First-principles data

r2SCAN on HSE06 geometries predicts that the C-F pair (C_{Si}–F_{i}) in diamond cubic Si (charge 0, spin 1/2, about Cs symmetry, nucleus: Si with 4 Si at 2.35 to 2.41 Å, 4.17 Å from the atom with the most spin, mean of 2 alike) (remark: this charge is never the stable one; probably depends on the cell's size; the isotropic part lacks core polarization) has an A_iso(²⁹Si) of -26.7 MHz and a ²⁹Si anisotropic hyperfine parameter b (with A∥ = a + 2b) of -0.38 MHz.